First-principles data

Pt₈Al₂Ge (No. 12) was studied in DFT-r2SCAN, where its bare conduction-electron plasma energy Ep equals 3.65 eV, its lowest bare plasma energy over all polarisations equals 3.00 eV, its lowest plasmon frequency equals 18.26 eV, its localised surface plasmon Q factor (−ε1/ε2) for 633 nm light equals 0.23, its solar absorptivity of the opaque material equals 38 % and its luminous transmittance of a 10 nm thick film equals 23 %.